Simulation summary

RbCuF<sub>3</sub>, (100)-oriented film, ~12 Å thick, outermost F replaced by H by DFT-r2SCAN (remark: doubtful) → work function Φ 4.6 eV
BaAlSiF (P4/nmm), neutral Si vacancy, 32-atom cell by DFT-r2SCAN → average outward displacement of the defect's nearest neighbors 0.004 Å, largest displacement of a host atom 0.068 Å
La<sub>2</sub>Cr<sub>2</sub>C<sub>3</sub> (#12), Cr-site Fe (Fe<sub>Cr</sub>), 1 in every 8 substituted by DFT-r2SCAN → density of states within about 0.4 eV of the Fermi energy 0.655 states/eV per atom
Sc2SbAsO8 (P-1) by DFT-PBEsol → E<sub>onset</sub> (α = 10 μm⁻¹) 3.589 eV, spectral reflectance at 589 nm 15.88 %, real part of the complex refractive index at 589 nm 2.325, 589 nm extinction coefficient 0.001, real part of the complex refractive index at 193 nm 2.130, 193 nm extinction coefficient 0.937